Simulation summary

1. Ag$_{2}$AcScSe$_{4}$ (space group P2/m): r2SCAN average distance from Ag to its 6 nearest neighbors 2.969 Å
2. LiN3 (space group R-3m): RPA@r²SCAN enthalpy of formation 0.0 eV per atom; vs measured: LiN3 (C2/m): formation enthalpy = 10.8 kJ/mol, or 0.028 eV/atom (298 K)
3. Ba$_{3}$Fe$_{2}$S$_{6}$ (space group I4/mmm): PBEsol (remark: not the ground state) average volume per atom 24 A^3/atom
4. Pt2CdZn (space group Pmmm), on the lattice of Pt2AgZn: SCAN electronic density of states near the Fermi level (within about 0.2 eV) 0.248 states/eV per atom, ⟨v$_{F}$⟩ 10.39 10⁵ m/s
5. ottemannite ditin trisulfide, under biaxial strain of -1.5% in the (001) plane: rev-vdW-DF2 calculated min. direct gap 0.766 eV
6. PdZn$_{5}$ (space group P$\bar{6}$2m): SevenNet-0 (machine-learned potential) (remark: doubtful: it relaxed to a cell whose proportions differ from the given one's by over 8%) softest optical mode frequency at q = 0 (negative if unstable) 51.19 1/cm
7. HgScAu$_{2}$Si$_{2}$ (space group P$\bar{6}$m2), under biaxial strain of +1.5% in the (0001) plane: HLE17 calculated E$_{gap}$ 0.0 eV
8. Ca$_{3}$AgIn$_{2}$ (space group P4/mmm): r2SCAN enthalpy of formation -0.5 eV per atom
9. orthorhombic BeSiN2 (space group Pna21), at 10 GPa: r2SCAN largest Be–ligand distance in the first coordination shell 1.751 Å, relative volume change -3.858 %
10. Ti$_{4}$CuAgAl$_{6}$ (space group C2/m): LDA electronic density of states near the Fermi level (within about 0.4 eV) 0.547 states/eV per atom
11. NaAgYInI$_{6}$ (space group R3), under biaxial strain of +2% in the (0001) plane: HSE06 calculated E$_{gap}$ 3.2 eV
12. ordered LiMg$_{0.5}$Zn$_{0.5}$ (space group Fm$\bar{3}$m): HSE06 (remark: without LO-TO splitting) maximum zone-center phonon frequency (no LO-TO splitting) 345 1/cm